Q: What does r2SCAN + SOC give for Cs₂ThBr₂Cl₄ in #12?
A: The SOC-induced valence-band spin splitting is 0.00 meV, the valence-band spin-splitting constant is 0.00 eV Å, the spin-orbit-induced spin splitting in the conduction band is 0.00 meV and the SOC-induced spin-splitting parameter α (conduction band) is 0.00 eV Å.

Task: estimate the r2SCAN + SOC result for TlIrH₂Cl₈ in #2.
Answer: SOC-induced valence-band spin splitting 0.00 meV, valence-band spin-splitting constant 0.00 eV Å, spin-orbit-induced spin splitting in the conduction band 0.00 meV and SOC-induced spin-splitting parameter α (conduction band) 0.00 eV Å

Q: What does r2SCAN + SOC give for CsTa₂(P₃O₁₀)(PO₄)₂ in #2?
A: The SOC-induced valence-band spin splitting is 0.00 meV, the valence-band spin-splitting constant is 0.00 eV Å, the spin-orbit-induced spin splitting in the conduction band is 0.00 meV and the SOC-induced spin-splitting parameter α (conduction band) is 0.00 eV Å.

Q: What does r2SCAN + SOC give for C5H3BrN2S in P21/c?
A: The SOC-induced valence-band spin splitting is 0.00 meV, the valence-band spin-splitting constant is 0.00 eV Å, the spin-orbit-induced spin splitting in the conduction band is 0.00 meV and the SOC-induced spin-splitting parameter α (conduction band) is 0.00 eV Å.